DFT results

Task: estimate the AM05 result for trigonal Cr1 N4 Nb1 Ta2 (space group P3m1) (under biaxial strain of +3.6% in the (0001) plane, other dimensions fixed) (remark: doubtful).
Answer: D(E) averaged from about 0.2 eV below to about 0.2 eV above EF 0.500 states/eV per atom, ΔE vs. the undeformed cell 47.80 meV atom⁻¹ and mean in-plane stress σ∥ (positive = tensile) 16.23 GPa

Q: What does GW (G₀W₀@PBEsol) give for tetragonal Ga1 O4 V1 (space group P-42₁m)?
A: The calculated minimum vertical band gap is 2.154 eV.